Compound, System, Functional, Remark, "Core-level Zn 2p3/2 binding energy (from the vacuum level of the adsorbate-free surface, calibrated to one measured line) [eV]"
hydroxylated wurtzite ZnO(0001) surface with 5.6 OH per nm² in bridge sites, "surface Zn atom (bonded to 4 O; 1.2 Å below the adsorbate-free surface's top heavy atom; one of 3 alike) beside reacted SiHCl3 (split into Cl2HSi (on O) and Cl (on Zn)), areal coverage of 0.92 per square nanometer", r²SCAN ΔSCF on r²SCAN+rVV10 geometries, "its lab check passed, but had no case like this; the slab has an unscreened polarization field; the slab's own field lowers the top's lines by roughly 0.2 eV against the substrate's; its calibration, in a metal, may not carry over; other products may be lower", 1024.62